optB88-vdW gives orthorhombic HfTiN (Cmmm) (-1.5% uniaxial strain along [100], other dimensions held) a calculated band gap E_g of 0.0 eV.